First-principles data

Formula  Case  Functional  Remark  Result
interstitial H near the a-ZrO2/a-Al2O3 interface  distance to interface 2 = 5.8 Å, in a-ZrO2, CN(O) = 1 at q = +1, CN(Zr) = 2 at q = -1  r²SCAN  one site in one model; one charge is only metastable; the glass itself may hold the carrier; the H stays a proton, with its electrons on the stack's own atoms; its depth differs with its charge; the same calculation in HSE06 missed its lab check  transition level above valence band of amorphous ZrO2 (+1/0) 4.15 eV
an O vacancy with added H near the interface of amorphous ZrO2 on amorphous SiO2  0.3 Å into the amorphous ZrO2 from interface 1  r²SCAN  one site in one model; the glass itself may hold the carrier; includes a wider rearrangement of the stack; its depth differs with its charge; the same calculation in HSE06 missed its lab check  transition level above valence band of amorphous ZrO2 (+1/-1) 3.25 eV